DFT results

## α-cristobalite SiO2(101) surface with 4.9 single silanol groups per nm², band of the symmetric Ru-C stretch of CH bonded to two C and Ru (one mode per cell) at the reacting site before the step O-Ru(C5H5)* + HCOOH → O-Ru(O2CH)* + CpH (earlier: RuCp2 binds at O-H and loses Cp as CpH), lateral cell size 1.6 nm²
DFT (PBEsol) results
remark: not checked against measurements; less sure, as it couples to atoms that were held
infrared intensity per cell for polarization perpendicular to the surface: 7.0 km/mol

## Si(100)-(2×1) with the dangling bond of each dimer atom saturated by H, band of the symmetric stretch of H bonded to two B (the lower in wavenumber of 2 such; one mode per cell) at the reacting site after the step Si-H* + B2H6 → Si-B2H5* + H2, lateral cell size 1.2 nm²
DFT (PBEsol) results
remark: not checked against measurements; the product may have lower forms; rough, from few k-points
IR intensity per cell summed over both in-plane directions: 20 km/mol

## β-Si3N4(0001) with 6.0 NH2 and 6.0 NH per nm², band of the O-C stretch of CH3 bonded to O (2 modes per cell) at the reacting site after the step N-H* + SiPh(OMe)3 → N-SiPh(OMe)2* + MeOH, 1.5 nm² cell
r2SCAN+rVV10 results
remark: not checked against measurements; the product may have lower forms
infrared intensity per cell for polarization perpendicular to the surface: 68 km/mol

## amorphous InGaZnO4 with 6.9 OH/nm², band of the O-H stretch of OH bonded to Ga (one mode per cell) at the reacting site after the step O-Si(SiCl3)Cl2* + H2O → O-Si(SiCl3)Cl(OH)* + HCl (earlier: Si2Cl6 binds at O-H and loses Cl as HCl; SiCl3 = trichlorosilyl), lateral cell size 1.2 nm²
r2SCAN+rVV10 results
remark: not checked against measurements; one small patch, and a learned potential made the glass; the product may have lower forms
infrared intensity per cell for polarization perpendicular to the surface: 5.8 km/mol